Simulation summary

- tetragonal InBi [P4/nmm, no. 129], Te dopant on a Bi site (Te(Bi)), 1-in-16 replacement: DFT-PBEsol density of states within about 0.4 eV of the Fermi level 0.348 states/eV per atom